- tetragonal HfPt₄Sb₄Zr₂ (I4̄2m): r2SCAN meta-GGA bandgap pressure coefficient α_P 29.4 meV/GPa, computed slope of E_g versus the natural logarithm of volume -3.67 eV, computed direct-gap volume deformation potential a_V -3.29 eV, bulk modulus (K) 125 GPa
- AgAlSiSe4 (I-4): r2SCAN+rVV10 bandgap pressure coefficient α_P 67.6 meV/GPa, computed slope of E_g versus the natural logarithm of volume -2.65 eV, bulk modulus (K) 39.2 GPa
- beta-cadmium indium selenide (I4̄): r2SCAN+rVV10 bandgap pressure coefficient α_P -5.1 meV/GPa, computed slope of E_g versus the natural logarithm of volume 0.17 eV, computed direct-gap volume deformation potential a_V 0.17 eV, bulk modulus (K) 33.5 GPa
- monoclinic MgS₇Y₄ (Cm): r2SCAN meta-GGA bandgap pressure coefficient α_P -34.0 meV/GPa, computed slope of E_g versus the natural logarithm of volume 2.61 eV, computed direct-gap volume deformation potential a_V 2.10 eV, bulk modulus (K) 76.8 GPa
- 4H-BaMn₂O₆Sr: r2SCAN+U bandgap pressure coefficient α_P 21.5 meV/GPa, computed slope of E_g versus the natural logarithm of volume -2.95 eV, computed direct-gap volume deformation potential a_V -2.95 eV, d(log moment)/d(log volume) 0.42, bulk modulus (K) 137 GPa
- Se2S (P1): r2SCAN+rVV10 bandgap pressure coefficient α_P -184 meV/GPa, computed slope of E_g versus the natural logarithm of volume 2.01 eV, computed direct-gap volume deformation potential a_V 1.91 eV, bulk modulus (K) 10.9 GPa
- cubic Ir₃Si₇ (Im3̄m): r2SCAN meta-GGA bandgap pressure coefficient α_P 4.8 meV/GPa, computed slope of E_g versus the natural logarithm of volume -0.98 eV, computed direct-gap volume deformation potential a_V -0.82 eV, bulk modulus (K) 206 GPa
- tetragonal F₁₃KSb₄ (I4̄): r2SCAN meta-GGA bandgap pressure coefficient α_P -32.4 meV/GPa, computed slope of E_g versus the natural logarithm of volume 0.72 eV, computed direct-gap volume deformation potential a_V 0.73 eV, bulk modulus (K) 22.1 GPa